{"formula": "Pb2CdSnS4", "sg": "No. 99", "case": "+1% biaxial strain parallel to (001)", "xc": "WC", "mean atomic volume [Å³/atom]": 24.4}
{"formula": "LuAgP2", "sg": "No. 129", "xc": "DFT (PBEsol)", "mean atomic volume [Å³/atom]": 17.2}